Simulation summary

- underdense amorphous InGaZnO4 of density 4.75 g/cm³, O atom (neighbours Ga at 1.82 Å (which has 4 O), In at 2.08 Å (5 O), In at 2.18 Å (5 O)), defect-free, melt-quenched sample 1, broadened by 1 eV, energy scale aligned to the experimental peak of ZnO: r2SCAN with half a core hole (remark: such values missed their lab check; a learned potential made the glass) X-ray absorption onset E_onset at the O K edge (0.25 Mb criterion) 531.45 eV, centroid energy of the O K-edge absorption spectrum between 528 and 548 eV 538.84 eV, E_peak (O K-edge XAS, peak 1 of 3) 534.9 eV, O K-edge absorption peak energy (2nd of 3 peaks) 538.6 eV, oxygen K-edge NEXAFS peak position (3rd peak out of 3) 542.5 eV
- H–Si(100)(2×1) with one Si–H bond per dimer atom, surface Si atom (bonded to H and 2 Si, and to N of the adsorbate; 0.1 Å above the adsorbate-free surface's top heavy atom) beside reacted Sn(NMe2)4 (split into C6H18N3Sn (on Si) and C2H6N (on Si)), θ = 0.85 nm⁻²: r2SCAN+rVV10 (remark: other products may be lower) Si-H bond distance 1.51 angstrom, Si–Si bond length 2.35 angstrom, surface–adsorbate Si–N bond length 1.74 angstrom
- bare ruthenium(0001), reaction nPrCOOH → C4H7O2* + H* (by C-H scission; nPrCOOH = butanoic acid), 1.01 nm² surface unit cell: r2SCAN+rVV10 (remark: not checked against measurements) energy of the adsorbed products relative to the separated reactants, with surface annealing -1.86 eV
- low-cristobalite SiO2 (101) facet terminated by single silanols at 4.9/nm², O atom (in C3H8ClOSi; bonded to H and Si; accepting an H bond from O, donating an H bond to O) of the adsorbed product of the step O-Si(nPr)Cl2* + H2O → O-Si(nPr)Cl(OH)* + HCl (earlier: Si(nPr)Cl3 binds at O-H and loses Cl as HCl), θ = 0.61 nm⁻²: r2SCAN ΔSCF on r2SCAN+rVV10 geometries (remark: its lab check passed, but had no case like this; the product may have lower forms) O 1s binding energy (referenced to the vacuum level of the adsorbate-free surface, calibrated to one measured line) 538.26 eV, O 1s binding energy shift relative to the substrate peak 0.29 eV, O 1s XPS shift due to initial-state effects, measured from the substrate's own peak 0.00 eV, relaxation contribution to the O 1s chemical shift with respect to the substrate peak 0.29 eV
- H adatom on Mo(110) already carrying 2.7 N(CH3)2 species/nm², 1.12 nm² surface supercell: rev-vdW-DF2 (remark: this method missed its lab check on clean surfaces) ΔE_form, H2(g) reference -0.75 eV, ΔE_ads relative to the clean surface (positive = weaker adsorption) -0.05 eV
- bare copper(111), reaction Co(CO)3(NO) → Co(CO)2(NO)* + CO*, 0.88 nm² periodic slab, gas held at 10 Pa: transition-state theory on optB88-vdW//r2SCAN+rVV10 (remark: r2SCAN+rVV10 missed its lab check on sticking probabilities; the product can fall back, so it assumes a further step that takes 1 s) log10 of the net turnover frequency in s⁻¹ at 150 °C, neglecting competing reactions 0.6, log10 of the net turnover frequency in s⁻¹ at 250 °C, neglecting competing reactions -2.0, log10 of the net turnover frequency in s⁻¹ at 350 °C, neglecting competing reactions -3.7, log10 of the net turnover frequency in s⁻¹ at 450 °C, neglecting competing reactions -4.9
- reaction Ir(CH2CHCH2)3(g) → Ir(s) + 3 CH2CCH2(g) + 3/2 H2(g): ωB97M(2) with measured sublimation enthalpies (remark: the same calculation in ωB97M-V missed its lab check) enthalpy of reaction at 298 K 4.23 eV
- aqueous-phase deprotonation step [SbCl2(OH)(H2O)] → [SbCl2(OH)2]⁻ + H⁺: PBE0-D3(BJ)/SMD//B3LYP-D4 with no outer waters and a literature proton hydration energy (remark: the same calculation in ωB97M-V/SMD missed its lab check; the method's mean absolute error on like measurements is 4.1 log units) pK_a at 25 °C 3.2